DFT results

SnGe2Si3N8 in Pm by PET-OMAD-S (machine-learned potential) → min. optical phonon freq. at Γ (imag. as negative) 98.21 cm⁻¹
MgZnSSe in P3m1, -1.2% biaxial strain parallel to (0001) by DFT (PBEsol) → electron effective mass m* 0.15 mₑ
Co4Pt2TiNiAl8 in Imm2, +3% biaxial strain parallel to (001) by DFT (r2SCAN) → N(E) within ~0.4 eV of EF 0.481 states/eV per atom, E(ε) − E(0) 18.09 meV per atom, average of the two in-plane principal stresses (tension taken as positive) 7.178 GPa
AlB4N5 in R3m by GFN1-xTB (tight binding) → electron effective mass m* 2.51 mₑ
TaVC2 in P63mc, at 5 GPa by DFT (PBE) → atomic volume 12.0 A^3/atom
VTi3Si8 in Amm2, on the lattice of HfTi3Si8 by DFT (LDA) → N(E) within ~0.4 eV of EF 0.463 states/eV per atom
Si5GeN8 in Pm, +3% uniaxial strain parallel to [100] by DFT (PBEsol) → E(ε) − E(0) 7.752 meV per atom, σ_uniaxial (tensile > 0) 8.224 GPa
LiCu5 intermetallic in P6/mmm by DFT (r2SCAN) → ΔEf 0.04 eV atom⁻¹
MgCdZn2Si2O8 in C2, (010) in-plane biaxial strain of -1.5%, no out-of-plane cell relaxation by SCAN (remark: doubtful) → directional harmonic mean hole mass ⟨1/mh*⟩⁻¹ 2.617 mₑ
Cd3Hg2S3Se2 in R3m, -1% biaxial strain parallel to (0001) by PBEsol+D3 → atomic volume 25.0 A^3/atom
lead tin sulfide PbSnS2 in Pmc21 by rev-vdW-DF2 → atomic volume 25.3 A^3/atom
NiFe2MoO6 in R3 by DFT (r2SCAN) → maximum local spin moment 3.800 μB